Simulation summary

[DFT (PBEsol)] ZnAlPSe [No. 160]: cell volume per atom = 21.3 Å³/atom
[r2SCAN meta-GGA] LaYAg2 [No. 123]: cell volume per atom = 25.7 Å³/atom
[LDA (VWN)] Lu2S [No. 129]: DOS near EF (about ±0.2 eV) = 0.616 states/eV per atom
[DFT (PBEsol)] MgSnN2 [No. 122], -1% strain applied along the [100] axis: cell volume per atom = 13.9 Å³/atom